formula; space group; system; method; remark; result
Ti2IrRhCo2Al2; P-4m2; neutral Al-on-Co antisite (site 1 of 2), 32-atom cell, from the pure elements; SOGGA; doubtful: it includes the strain energy of another functional's geometry; formation energy E_f 0.7 eV
HfAg3S4; P-43m; Sc substituting for Hf, 1 in 4; HISS; -; DOS within ~0.4 eV of EF 0.630 states/eV per atom
AlAgMg₂Te₄; I4̄2m; antimony incorporated on the tellurium sublattice, on 1 of 20 sublattice sites; PBEsol; -; "calculated widest band gap in the vicinity of the Fermi level 1.276 eV; calculated E_gap (HOMO-LUMO) 0.087 eV"
AlPd₂LaMg; P4/nmm; (100) surface plane, 10.7 Å slab; HISS; -; DOS within ~0.2 eV of EF 0.462 states/eV per atom
NbLuSr₂O₆ double perovskite; -; -; DD-RSH-CAM; -; "calculated widest band gap in the vicinity of the Fermi level 6.227 eV; calculated E_gap (HOMO-LUMO) 6.227 eV"
BaKSb; P6₃/mmc; -; AM05; -; bulk modulus B 25 GPa
SnGaIr₂Ba; P4/nmm; neutral tin on the iridium site (4-fold site), 30 atoms/cell; HSE06; -; DOS within ~0.4 eV of EF 0.422 states/eV per atom
Pt₂Mg₃Ba₂; C2/m; (110) surface plane, 8.0 Å slab; PBEsol; -; DOS within ~0.2 eV of EF 0.468 states/eV per atom
BSF; Amm2; neutral sulfur self-interstitial, 24-atom cell, chemical potentials of the pure elements; HSE06+D3(BJ); doubtful: it includes the strain energy of another functional's geometry; formation energy E_f 1.0 eV
alpha-KB₃H₈; -; gallium incorporated on the boron sublattice (4-fold site), on 1 of 12 sublattice sites; PBEsol; -; energy of substitution 1.0 eV
scheelite-type YVO4; I41/a; La substituting for V, 1 in 4; PBEsol+SOC; -; "total spin magnetic moment of the cell 1.999 Bohr magnetons; maximum atom-resolved spin moment 0.431 Bohr magnetons; maximum magnitude of the site-projected orbital moment 0.003 Bohr magnetons"
MoW₆; I4/mmm; (100) surface plane, 7.9 Å slab; r2SCAN+SOC; -; calculated bandgap 0.0 eV
Cd₂RaP₂; I4/mmm; -; PET-MAD-S 1.6 (machine-learned potential); without LO-TO splitting; ω_max(Γ) 264 1/cm
La2AsSe; I41/amd; Sn substituting for As, 1 in 8; HSE06; -; DOS within ~0.4 eV of EF 0.303 states/eV per atom
V₅Ba₅O₁₄; P3̄m1; -; LDA; -; "DOS within ~0.4 eV of EF 0.394 states/eV per atom; spin polarization near the Fermi level 36.74 %; maximum atom-resolved spin moment 1.623 Bohr magnetons"
RuMoNb₂; Fm3̄m; -; r2SCAN; -; a-axis lattice constant 6.373 angstrom
Si; P2₁/m; (100) surface plane, H-capped slab of thickness 14.2 Å; WC; doubtful: it includes the strain energy of another functional's geometry; surface energy γ relative to the bulk crystal and gas-phase H₂ 0.071 J/m2
Au₃MnTi₄; P4/mmm; neutral titanium on the gold site (13-fold site), 32 atoms/cell; PBEsol; -; "DOS within ~0.4 eV of EF 1.010 states/eV per atom; spin polarization near the Fermi level -0.18 %; maximum atom-resolved spin moment 0.426 Bohr magnetons"
CrTi₂CN₂; I4mm; neutral vacant chromium site, 30 atoms/cell; r2SCAN; not the ground state; "average outward displacement of the defect's nearest neighbors 0.112 angstrom; maximum host-atom displacement Δr_max 0.140 angstrom"
SnGe3Se3Te; R3m; -; PBEsol; -; "isotropic shear modulus μ (Hill approximation) 29.46 GPa; isotropic Young's modulus in the Voigt–Reuss–Hill (VRH) scheme 72.93 GPa; C11 104.3 GPa; C12 23.16 GPa; C13 30.03 GPa"
RuRh2; I4/mmm; (001) surface, 11.3 Å film; LDA; -; work function φ 5.2 eV
NiCa₂Te₄O₁₀Cl₂; P1̄; neutral vacant chlorine site, 38 atoms/cell; r2SCAN0; -; "calculated widest band gap in the vicinity of the Fermi level 2.391 eV; calculated E_gap (HOMO-LUMO) 2.391 eV; total spin magnetic moment of the cell 3 Bohr magnetons; maximum atom-resolved spin moment 1.761 Bohr magnetons"
Pd₃Hf₅; P4/mmm; -; rev-vdW-DF2; doubtful: it includes the strain energy of another functional's geometry; ΔEf -0.5 eV/atom
Ga₃Cu₈Ca₃; P1̄; neutral copper on the calcium site (15-fold site), 28-atom cell, chemical potentials of the pure elements; SevenNet-l3i5 (machine-learned potential); -; formation energy E_f 1.6 eV